Calculated properties

We ran RPBE on Cr at the Σ9 (114)[1-10] symmetric tilt grain boundary in bcc Mo (one solute atom per 0.84 nm²) (remark: the same calculation in r2SCAN missed its lab check) and found that its minimum segregation energy over all sites, relative to a substitutional site in bulk Mo (negative if bound) is -0.65 eV.